Computed values

When bis(ethylcyclopentadienyl)ruthenium adsorbed on a full inhibitor layer of butanethiol (bound by BuSH → C4H9S* + ½ H2; 5.7 per nm²) on (0001) face of ruthenium with atomic oxygen adsorbed in one of every four hcp hollows (2×2 periodicity) (surface cell area 1.76 nm²) is calculated with r²SCAN+rVV10, the minimum Ru(molecule)–H(inhibitor) distance is 3.13 angstrom, the height of the precursor Ru atom above the topmost heavy atom of the undisturbed layer is 3.3 angstrom and the sum of the Bader net atomic charges over the adsorbed molecule is 0.01 e.